First-principles data

Crystal; Space group; Method; Result
Rh3InPbS2; R-3m; DFT-r2SCAN; "ρ 8.97 g/cm³; decomposition energy (negative if stable) -9 meV per atom; cohesive energy of the solid 4.47 eV/atom; density of states at the Fermi level 0.23 per eV per atom"
Al₄MnTh₂; Cmcm, No. 63; DFT-PBE; "highest magnetic moment on any atom 2.97 μB; saturation magnetic polarisation Js 0.00 T; magnitude of the spin polarization at the Fermi level 0.0 %; energy by which FM order is favored over the best competing order -30 meV per magnetic atom"
Ba₂LaO₆Sb; R3̄, No. 148; DFT-r2SCAN; formation enthalpy -2.9 eV/atom
Li2AuIn; F-43m; DFT-r2SCAN; "ρ 7.96 g/cm³; decomposition energy (negative if stable) -38 meV per atom; cohesive energy of the solid 2.77 eV/atom; density of states at the Fermi level 0.29 per eV per atom"